Simulation summary

Formula, Space group, Method, Remark, net magnetic moment μ [μB/atom]
DyNi2B2C, I4/mmm, r2SCAN, 4f moments left out, 0.0